Calculated properties

Task: estimate the r2SCAN+rVV10 result for the band of the O-H stretch of hydrogen-bonded OH bonded to Ge (mixed with the O-H stretch of hydrogen-bonded OH bonded to Si; the lower in wavenumber of 2 such; one mode per cell) at the reacting site before the step Ge-O-H* + Hf(NMe2)4 → Ge-O-Hf(NMe2)3* + HNMe2 (earlier: GeCl4 binds at O-H and loses Cl as HCl, then H2O replaces the grafted group's Cl with OH, releasing HCl (three times)) on α-cristobalite SiO2(101) slab bearing 4.9 single silanols (≡Si-OH) per square nanometer of surface (simulation cell of 1.6 nm²) (remark: such values missed their lab check in r2SCAN+rVV10).
Answer: band position (harmonic approximation) 3361 cm^-1 and harmonic wavenumber with deuterium substituted for hydrogen 2451 cm^-1